Simulation summary

Calculations on Ba₂CuAg₃O₄ [No. 12] with PBEsol yield a longitudinal wave speed cL in a polycrystal of 3.743 km s⁻¹, a transverse sound velocity vt of the polycrystalline aggregate of 1.736 km s⁻¹ and a θD^el of 224.2 K.